DFT results

gas-phase dissociative ionization e⁻ + Mo(EtCp)2H2 → Mo(EtCp)H2 + EtCp⁺ + 2 e⁻
functional: PBE0-D3(BJ)//ωB97X-D3(BJ)
remark: not checked against measurements; a ground state's spin is unsure
thermochemical threshold at 0 K: 12.67 eV

(100) silicon substrate, originally bare with buckled dimers in a p(2×2) pattern, that has taken up 0.8 × 10¹⁴ HF/cm², recoil ejection of H from the surface, H atom 0.07 Å below the topmost atom, with 1 H-Si bond to the surface, recoil along the outward surface normal, 1.18 nm² cell, 0 K
functional: r²SCAN
remark: this method missed its lab check on differences between elements' cohesive energies
energy to remove a neutral H atom to infinity without relaxation: 3.47 eV

(101)-oriented α-cristobalite SiO₂ with 4.9 × 10¹⁴ single ≡Si-OH groups per cm², ordered monolayer of the silanetriol C11H27NO3Si (O-H* + R-Si(OH)3 → O-Si(OH)2R* + H2O, R = 11-aminoundecyl), 1-molecule cell, 2.45 molecules/nm²
functional: rev-vdW-DF2
remark: this kind of calculation missed its lab check; such changes were mostly too negative; the silanes aren't cross-linked
work function shift relative to the uncoated surface, from the vacuum potential step in the absence of band bending: 0.61 eV

pair of neutral O and Y atoms in vacuum, lowest-lying electronic state obtained
functional: scalar-relativistic r2SCAN
energy difference ΔE between the second-lowest and lowest electronic configurations found at a separation of 0.6 Å: 0.60 eV
energy difference ΔE between the second-lowest and lowest electronic configurations found at a separation of 0.7 Å: 0.17 eV
energy difference ΔE between the second-lowest and lowest electronic configurations found at a separation of 0.8 Å: 0.43 eV
energy difference ΔE between the second-lowest and lowest electronic configurations found at a separation of 0.9 Å: 0.33 eV
energy difference ΔE between the second-lowest and lowest electronic configurations found at a separation of 1 Å: 0.80 eV

bare Au(111) surface, ordered monolayer of the thiol C12H10S (R-SH → RS* + ½ H2, R = biphenyl-4-yl), 2-molecule cell, 3.92 molecules/nm²
functional: r2SCAN+rVV10 on rev-vdW-DF2 geometries
remark: not checked against measurements; without the metal adatoms that real thiolates bind; without the herringbone reconstruction
ΔE_rxn per molecule (vs uncoated surface + gas, negative if favourable): -1.31 eV

polar orthorhombic (Pca21) ZrO2 with Ge on 6.25% of the cation sites and uncompensated vacancies on 1.56% of the O sites, stress-free, one quasi-random Zr30Ge2O63 cell, uniform polarization reversal through the tetragonal structure
functional: HSE06 on r2SCAN+rVV10 geometries
theoretical band-gap energy (at the transition state): 4.03 eV

rutile TiO₂ supercell (8 formula units) with 1 Al and 1 Ta substituting for Ti atoms, lowest-energy config. found, (110) film strained to match MoO₂, s.g. Cm, ideal rutile axes a ≤ b
functional: GGA-PBEsol
remark: the same calculation in PBEsol on the r2SCAN+rVV10 structure missed its lab check; for one orientation of the dopants
ε_∞ along a: 5.97
relative permittivity at optical frequencies for E ∥ b: 5.97
ε_∞ (E ∥ c): 7.24

gas-phase reaction Al(CH3CH(CH3)O)(CH3)2 + Si(OH)(OSiH3)3 → Al(CH3)2(OH) + Si(OSiH3)3(OCH(CH3)2), second reactant: a molecular model of a lone silanol; surface modeled: silica
functional: ωB97X-D3(BJ)
length of the new aluminum–oxygen bond in the first reaction product: 1.71 angstrom
first-product Mayer bond order for the newly created Al–O bond: 1.19
Hirshfeld charge of Al in the first product: 0.62 e
length of the newly formed Si–O bond in the second product: 1.62 angstrom
Mayer bond order (MBO) of the newly formed Si–O bond in the second product: 1.22
q(Si) (Hirshfeld, reaction site, second product): 0.60 e